Calculated properties

With HSE, we obtain for Cu replacing Ge in argutite (germanium dioxide) (charge +1, spin 2, about C2v symmetry, nucleus: Cu with 6 O at 1.90 to 1.98 Å, part of the defect and with the most spin) (remark: transition-metal guests' couplings missed their lab check; much of the isotropic part may be the PAW potential's error; the orbital term is left out, and may be large) a ⁶³Cu isotropic hyperfine constant of -160 MHz.

Calculations on an O atom (neighbours Zn at 1.95 Å (which has 4 O), Zn at 1.97 Å (4 O), Zn at 2.08 Å (5 O), Zn at 2.12 Å (5 O)) in amorphous InZnO_x (In/Zn = 1/3) (defect-free, quenched sample 7, rearranged to a lower form, 1 eV broadening, energy scale calibrated to ZnO's measured peak) with r2SCAN with a full core hole (remark: such values missed their lab check; a learned potential made the glass) yield an oxygen K-edge XAS onset (0.25 Mb cross-section threshold) of 531.58 eV, a center of gravity of the O K-edge absorption from 528 to 548 eV of 538.57 eV, a X-ray absorption peak energy E_p (O K edge, 1st of 2 peaks) of 534.5 eV and an absorption peak position E_peak at the O K edge (peak 2 of 2) of 540.4 eV.

Calculations on site-exchange disorder in ruthenium aluminide (space group Pm-3m) (long-range order parameter 0.51, where 1 is ordered and 0 random, begun with parallel moments) with r2SCAN on PBEsol geometries (remark: some moments ended antiparallel, which may not be the lowest order; this functional tends to overestimate metals' moments; relaxed without spin) yield an average magnitude of the atomic magnetic moments of 0.06 μ_B and a largest absolute magnetic moment on any atom of 1.53 μ_B.

With harmonic transition-state theory on rev-vdW-DF2, we obtain for the surface reaction MoOCl3_ads → MoCl3_ads + O_ads on Mo(110) with 23.2 × 10¹⁴ cm⁻² of preadsorbed B (1.12 nm² cell) (remark: this method missed its lab check on clean surfaces' barriers; the barrier may be too high, as the path starts above the reactants' lowest state; may be too fast, as any rise to the separated fragments isn't counted) a log10 of the forward rate constant in s⁻¹ at 200 °C of 0.0, a log10 of the forward rate constant in s⁻¹ at 300 °C of 2.4, a log10 of the forward rate constant in s⁻¹ at 400 °C of 4.2 and a log10 of the reactive sticking probability at 300 °C of 0.0.

Calculations on the surface step SiI* + H* → HI* + Si* over Co/Si-terminated CoSi2(110) with optB88-vdW//rev-vdW-DF2 (remark: not checked against measurements) yield a ΔE of reaction with adsorbates at infinite separation of 1.17 eV.

Calculations on the reaction SiH3CH3* → CH3* + SiH3* on Si-terminated MnP-type RhSi(011) (axes b < a < c) precovered with 10.1 F per nm² (1.58 nm² cell) with harmonic transition-state theory on RPBE//rev-vdW-DF2 (remark: the surface itself rearranges; the layer rearranges into a lower form than its reference; the layer has a lower arrangement that the search missed; the saddle has no imaginary mode on a rigid slab; counts from the reactant's rearranged layer; the top may be too high, as its layer is in a higher form than the reactant's; may include a further rebuilding of the surface; the reactant is unbound in this method, so this means little) yield a log10 of the forward rate constant in s⁻¹ at 200 °C of -8.8, a log10 of the forward rate constant in s⁻¹ at 300 °C of -5.3 and a log10 of the forward rate constant in s⁻¹ at 400 °C of -2.8.

Calculations on the reaction Ti-O + NH3 → Ti-NH2 + H-O of one molecule with one Ti-O bond in SrTiO3 glass (at one 1.98 Å bond picked for a low transition state and for a low product, with the attacked Ti bonded to 5 O, and the leaving O to 3 Ti and 1 Sr at angles of 96°, 107° and 156° to the bond) with r2SCAN+rVV10 (remark: this method missed its lab check on reaction energies; a learned potential made the glass; other bonds change too; the search is unsure in glasses with a metal; the attacked bond doesn't fully break) yield a Gibbs energy of reaction Δ_rG (25 °C, all partial pressures 1 bar) of 0.48 eV, a Gibbs energy of reaction Δ_rG (400 °C, all partial pressures 1 bar) of 1.12 eV and a Gibbs energy of reaction Δ_rG (900 °C, all partial pressures 1 bar) of 1.92 eV.

With ωB97M-V/C-PCM//B3LYP-D4, we obtain for the aqueous Si(OH)F2-CH2SiH3 + H3PO4 reaction (Si-C cleavage, SiC or SiCO cluster model) (3 further explicit waters, etchant at 1 mol/L, associative path) (remark: this method missed its lab check; the change with temperature is unreliable) a log10(k_Eyring/s⁻¹) per bond at 80 °C with 1 mol/L etchant of -13.2 and a log10(k_Eyring/s⁻¹) per bond at 160 °C with 1 mol/L etchant of -10.5.

Calculations on dissociation of adsorbed Ir(cyclo[C(CH2CH2)CHCHCHCH]) into Ir* and cyclo[C(CH2CH2)CHCHCHCH]* on Ir(100) with r2SCAN+rVV10//rev-vdW-DF2 (remark: this method puts whole depositions too far uphill; an adsorbate's ring lies on the surface, and has nearly left its metal) yield a ΔE of reaction with adsorbates at infinite separation of 0.02 eV.

Calculations on H-doped α-Ga2O3 (space group R-3c), 1.04% H on the O sublattice, 6.5×10²⁰ cm⁻³ (periodic array of neutral dopants, at the undoped r2SCAN lattice, no spin-orbit coupling) with TASK on r2SCAN geometries (remark: not checked against measurements) yield a Fermi energy measured from the bottom of the conduction band in the dopant-free host with as many added electrons and a uniform neutralizing background of 0.825 eV.

Calculations on interstitial Br diffusion in theta-alumina (space group C2/m) (path: the lowest for long-range travel along one line, charge +1) with r²SCAN (remark: not checked against measurements) yield a lowest principal value of the migration dipole tensor, P_saddle − ⟨P_ground⟩ with the ground state averaged over its orientations (positive when it dilates the lattice) of -10.4 eV, an intermediate principal value of the saddle-point elastic dipole tensor relative to the orientation-averaged ground state (positive = expansive) of 4.8 eV and a ΔP_max, largest principal elastic dipole of the transition state after subtracting the orientation-averaged ground-state dipole (positive for dilatation of the crystal) of 10.5 eV.

Calculations on an O atom (bonded to 3 In; 2.97 Å from the defect) at an O vacancy (charge +2; the missing O was bonded to 3 In and 1 Zn; nearest metals In at 2.1 Å, In at 2.4 Å, In at 2.7 Å, Zn at 2.8 Å and Zn at 3.4 Å) in amorphous 2:1:3 indium-gallium-zinc oxide with LAK on r2SCAN geometries (remark: such values missed their lab check; a learned potential made the glass; includes a lasting rearrangement of the glass) yield a C_Q (e²qQ/h) of ¹⁷O of 4.33 MHz.

With r²SCAN, we obtain for an O atom (bonded to 3 Zn; 2.64 Å from the defect) at an O vacancy holding one H (charge -1; as H on metal; the missing O was bonded to 1 Ga and 3 Zn; nearest metals Zn at 1.3 Å, Ga at 1.7 Å, Zn at 2.0 Å, Zn at 2.1 Å and Zn at 3.2 Å) in amorphous Ga-Zn oxide (Ga:Zn = 1:2) (remark: such values missed their lab check; a learned potential made the glass; it may ionize in a larger cell; metals trap two of the electrons, and in HSE06 such forms are almost never as stable as charge +1) a C_Q (e²qQ/h) of ¹⁷O of 5.04 MHz and an asymmetry η_Q of the quadrupole coupling tensor of 0.47.

With r2SCAN ΔSCF, we obtain for an O atom (neighbours Ga at 1.91 Å (which has 4 O), Ga at 1.92 Å (4 O), Ga at 1.98 Å (4 O); 2.19 Å from the defect) at an O vacancy (charge +2; the missing O was bonded to 3 Ga; nearest metals Ga at 1.8 Å, Ga at 1.8 Å, Ga at 2.3 Å, Zn at 3.3 Å and Zn at 3.4 Å) in amorphous GaZnO_x (Ga/Zn = 1/1) (remark: not checked against measurements; a learned potential made the glass; includes a lasting rearrangement of the glass; without the cell's charged background, about 0.2 eV higher per unit of positive charge) an O 1s binding energy relative to the average for oxygen in the defect-free film of 1.11 eV.

Calculations on gaseous B(NH2)3 with ωB97X-D3(BJ) yield a dipole moment of 0.03 D.

Calculations on Sc on Hf's site in HfO2 (space group Pca21) (charge 0, spin 1/2, about C1 symmetry, nucleus: O with 2 Hf at 2.02 to 2.11 Å and 1 Sc at 2.16 Å, 2.68 Å from the atom with the most spin) with HSE (remark: a lower, rearranged state exists; the electron may be partly the host's own) yield an isotropic hyperfine interaction with the oxygen-17 nucleus of -5.61 MHz, a ¹⁷O anisotropic hfi parameter (A∥ − a)/2 of -6.90 MHz, a spin density integrated over the atom's Voronoi cell of 0.038 electrons, a site-projected net spin of s character (PAW sphere) of 0.001 electrons and a spin-up minus spin-down p occupation in the atom's PAW sphere of 0.035 electrons.

Calculations on an adsorbed manganese cluster of 4 atoms on clean NiAl(110) (unreacted with the surface) with RPBE (remark: the same calculation in r2SCAN+rVV10 missed its lab check) yield an energy of the heaped or upright form relative to the flat-lying form of 0.70 eV.

With r2SCAN+rVV10, we obtain for a gain peak (mostly the symmetric C-H stretch of CH2 bonded to C and Mo) in the infrared difference spectrum (after less before, reacting groups only, field normal to the surface, 20 cm-1 line width) of the step O-MoCl4* + BEt3 → O-MoEtCl3* + BEt2Cl (earlier: MoCl5 binds at O-H and loses Cl as HCl) on α-cristobalite SiO2(101) with 4.9 single silanols per nm² (1.6 nm² cell) (remark: not checked against measurements; the product may have lower forms) an IR intensity gain per cell, expressed as a single line of equal peak height of 3.8 km/mol.

With r2SCAN-D4/SMD//B3LYP-D4, we obtain for the aqueous cleavage of the Hf-N bond of Hf(OH)3-NH2 (a cluster model of the oxidised surface of a nitride of Hf) by HF with H3O⁺ (3 further explicit waters, etchant at 1 mol/L, its parts already together, a path on which the metal first binds the new group) (remark: this method missed its lab check; the metal has fewer neighbors than in many solids, so may react far more easily than its film; the metal may hold too few waters; ωB97M-V's barriers on metals are below measured ones) a Gibbs free energy barrier at 25 °C (largest rise from the reactants or any preceding minimum) of 40.3 kJ/mol and a common logarithm of the transition-state theory (TST) rate per bond per second with 1 molar pre-associated etchant at 25 °C of 5.7.

With PBEsol ΔSCF on r2SCAN+rVV10 geometries, we obtain for a Br atom (bonded to H, and to Si of the surface) of intact adsorbed HBr on pristine β-Si3N4(10-10) (coverage 0.76 per nm²) (remark: not checked against measurements; at best metastable, as a reacted form is lower; less sure, as electrons probably drifted into a level that the hole pulls down) a Br 3d5/2 core-level shift (CLS) from the line of Br bound to H in gas-phase HBr of 0.46 eV.

Calculations on the 11 non-hydroxyl O atoms (those within 4 Å of the defect) at interstitial H (charge -1; as a hydroxyl; nearest metals In at 2.5 Å, In at 2.7 Å, In at 2.7 Å, In at 2.7 Å and In at 2.8 Å) in amorphous InGaO_x (In/Ga = 2/1) with r²SCAN (remark: not checked against measurements; a learned potential made the glass; metals trap two of the electrons, and in HSE06 such forms are almost never as stable as charge +1; includes a lasting rearrangement of the glass; without the cell's charged background, about 0.2 eV higher per unit of positive charge) yield an average initial-state O 1s BE shift vs. the same atoms in the defect-free cell of 0.01 eV.

Calculations on interstitial He diffusion in titanium monosilicide (space group Pnma) (in the fastest direction, along [010], under 1 bar of He, as if the solution stayed dilute and no compound formed) with RPBE + harmonic transition-state theory on rescaled r2SCAN geometries and vibrations (remark: not checked against measurements) yield a base-10 logarithm of the permeability in atoms per meter per second at 100 °C of -42.6, a base-10 logarithm of the permeability in atoms per meter per second at 400 °C of -16.6 and a base-10 logarithm of the permeability in atoms per meter per second at 800 °C of -4.6.

Calculations on an O atom (bonded to 2 In and 2 Zn; 3.47 Å from the defect) at an O vacancy with one H 2.1 Å away (charge -1; as H on metal; the missing O was bonded to 3 In; the metals nearest to the vacant site are In at 1.8 Å, In at 2.1 Å, In at 2.5 Å, In at 3.7 Å and In at 3.7 Å) in amorphous 3:1:2 indium-gallium-zinc oxide with r²SCAN (remark: such values missed their lab check; a learned potential made the glass; the structure isn't a minimum in HSE06; it may ionize in a larger cell; metals trap two of the electrons, and in HSE06 such forms are almost never as stable as charge +1) yield a C_Q (e²qQ/h) of ¹⁷O of -1.60 MHz and an asymmetry η_Q of the quadrupole coupling tensor of 0.74.

Calculations on interstitial H in amorphous In-Ge oxide (In:Ge = 5:1) (charge -1, with H bonded to In at 1.87 Å, In at 2.07 Å, and 2.58 Å from the nearest O) with r²SCAN (remark: a learned potential made the glass; this method's wavenumbers just missed their lab check) yield a top harmonic frequency among the H vibrations of 1270 1/cm and a H Bader charge of -0.46 e.